At the r²SCAN+rVV10 with HSE06 band edges level, cubic Xe(100) covered by tetragonal Cu2HgSiTe4(001) shows a valence band offset (Cu2HgSiTe4 relative to Xe) of 3.41 eV and a conduction band offset (Cu2HgSiTe4 relative to Xe) of -2.87 eV.
At the r²SCAN+rVV10 with HSE06 band edges level, tetragonal MgF2(110) covered by tetragonal Ba2ZnN2(110) shows a valence band offset (Ba2ZnN2 relative to MgF2) of 8.00 eV and a conduction band offset (Ba2ZnN2 relative to MgF2) of -0.450 eV.
According to r²SCAN+rVV10 with HSE06 band edges, Pna21 CdP2(100) on Fm-3m HfO2(110) has a valence band offset (CdP2 relative to HfO2) of 2.69 eV and a conduction band offset (CdP2 relative to HfO2) of -0.627 eV.
According to r²SCAN+rVV10 with HSE06 band edges, hexagonal MoSe2(0001) covered by cubic GaSb(111)B, coincidence cell 2 has a valence band offset (GaSb relative to MoSe2) of 1.12 eV and a conduction band offset (GaSb relative to MoSe2) of 0.332 eV.
At the r²SCAN+rVV10 with HSE06 band edges level, cubic Mg2Sn(110) covered by cubic InSb(110) shows a valence band offset (InSb relative to Mg2Sn) of -0.524 eV and a conduction band offset (InSb relative to Mg2Sn) of -0.348 eV.
At the r²SCAN+rVV10 with HSE06 band edges level, tetragonal SnO2(110) covered by orthorhombic BaCl2(100), coincidence cell 3 shows a valence band offset (BaCl2 relative to SnO2) of 0.112 eV and a conduction band offset (BaCl2 relative to SnO2) of 3.51 eV.
According to r²SCAN+rVV10 with HSE06 band edges, P-43m Cu3VS4(110) on Pnma MoO3(100), fit 2 has a valence band offset (Cu3VS4 relative to MoO3) of 2.47 eV and a conduction band offset (Cu3VS4 relative to MoO3) of 1.27 eV.
According to r²SCAN+rVV10 with HSE06 band edges, Pa-3 RuS2(100) on Fm-3m LiCl(100) has a valence band offset (RuS2 relative to LiCl) of 2.37 eV and a conduction band offset (RuS2 relative to LiCl) of -3.78 eV.